Simulation summary

formula; system; theory; remark; infrared intensity (per cell, summed over both in-plane directions) [km/mol]
amorphous SiO2 with 4.1 OH/nm²; "band of the O-H stretch of hydrogen-bonded OH bonded to Si (the lower in wavenumber of 2 such; one mode per cell) at the reacting site before the step O-H* + Si(nPr)(OMe)3 → O-Si(OMe)3* + C3H8, lateral cell size 1.5 nm²"; DFT-PBEsol; "not checked against measurements; one small patch, and a learned potential made the glass; rough, from few k-points"; 2600